Computed values

compound	space group	theory	computed bandgap energy [eV]
orthorhombic Rb2Li2ZnCdSe4	C222	DD-PBE0	3.13